{"formula": "polar Pca2_1 ZrO2(001) slab between the (110) faces of two tungsten electrodes shorted together", "case": "8 cation planes thick, bcc W strained to fit the film, abrupt single-domain model, polarization counted from cubic fluorite, with 1/2 H added for each outermost cation at its top interface, polarized away from the top interface", "xc": "LDA on r2SCAN+rVV10 geometries", "remark": "not checked against measurements; includes any change in the interface's reconstruction", "energy change from the stoichiometric interface (relative to H2 at 0 K, uncorrected) [eV per H added]": -0.69}